Simulation summary

| Crystal | Symmetry | Theory | Remark | Heat of formation [eV/atom] |
|---|---|---|---|---|
| ZrSiC2 | P63mc | r²SCAN | - | -0.1 |
| VSrP2 | No. 139 | GGA-PBE | doubtful: it includes the strain energy of another functional's geometry | -0.8 |
| AlInO3 | No. 167 | PBE+D3(BJ) | doubtful: it includes the strain energy of another functional's geometry | -2.3 |
| Zr6CN5 | P-3m1 | WC | - | -2.0 |
| PbNiTl2Te4 | No. 121 | LDA | doubtful: it includes the strain energy of another functional's geometry | 0.0 |
| InSn | P63/mmc | GGA-PBEsol | - | 0.1 |
| Cs2PbO3 | Cmcm | r²SCAN | doubtful: it includes the strain energy of another functional's geometry | -1.4 |